Computed values

- Nb6Mo5Rh (001) surface (space group Immm, no. 71), 6.8 Å thick layer: PET-OMat-S (machine-learned potential) surface energy 2.71 J m-2
- Heusler YPd2Sn (110) surface, 7.1 Å thick layer: HSE (remark: doubtful: it includes the strain energy of another functional's geometry) surface energy 1.07 J m-2
- Ti3MoNi2 (110) surface (space group P4/mmm, no. 123), 4.4 Å thick layer: EAM (force field) surface energy 1.69 J m-2
- Ga2PAs (010) surface (space group P21/m, no. 11), 9.8 Å thick layer: PET-OMAD-S (machine-learned potential) surface energy 0.75 J m-2
- CsTaSBr4 (100) surface (space group C2, no. 5), 16.9 Å thick layer: r²SCAN (remark: doubtful: it includes the strain energy of another functional's geometry) surface energy 0.04 J m-2
- Ti5Co7 (10-10) surface (space group P-3m1, no. 164), 4.1 Å thick layer: GGA-PBEsol surface energy 2.79 J m-2
- Sc4NS (space group C2/m), (010) surface, 5.0 Å film: LDA (remark: doubtful: it includes the strain energy of another functional's geometry) surface energy 1.74 J m-2
- InAl3P2Sb2 (11-20) surface (space group P3m1, no. 156), 8.3 Å thick layer: r2SCAN+D3(BJ)+SOC (remark: doubtful: it includes the strain energy of another functional's geometry) surface energy 0.69 J m-2
- CaCuZnAl (11-20) surface (space group R3m, no. 160), 6.4 Å thick layer: r²SCAN surface energy 1.13 J m-2
- La2PdAl6 (space group P-3m1), (10-10) surface, 21.0 Å film: r²SCAN surface energy 0.95 J m-2
- ilmenite NiTiO3 (space group R-3), (11-20) surface, 5.0 Å film: HISS (remark: not the ground state; doubtful: it includes the strain energy of another functional's geometry) surface energy 1.50 J m-2
- Eu5Pd2 (001) surface (space group C2/c, no. 15), 11.4 Å thick layer: PET-OMat-S (machine-learned potential) surface energy 0.62 J m-2
- SrScIn (space group P4/nmm), (100) surface, 7.4 Å film: r2SCAN+SOC surface energy 0.95 J m-2
- Cu3SbTe4 (100) surface (space group I-42m, no. 121), 9.0 Å thick layer: HSE (remark: doubtful: it includes the strain energy of another functional's geometry) surface energy 0.47 J m-2
- TiFeSi (space group Pnma), (010) surface, 3.9 Å film: MACE-MPA-0 (machine-learned potential) surface energy 2.36 J m-2
- Nb5Te (010) surface (space group Cmmm, no. 65), 20.6 Å thick layer: r²SCAN surface energy 2.88 J m-2